- bulk CdTe (F-43m) in which 1.56% of the tellurium sites are occupied by arsenic (impurity density 2.3×10²⁰ cm⁻³), periodic array of neutral dopants, at the undoped r2SCAN+rVV10 lattice: r²SCAN (remark: not checked against measurements) Δ(E_V − E_F) due to SOC for the undoped host with rigid bands at the same hole concentration p 0.075 eV
- BP (F-43m) with Se on 1.56% of the P sites (6.7×10²⁰ cm⁻³), periodic array of neutral dopants, at the undoped r2SCAN lattice: r²SCAN (remark: not checked against measurements) change in the Fermi level's height above the CBM on including SOC (rigid bands of the undoped host filled with as many electrons) 0.000 eV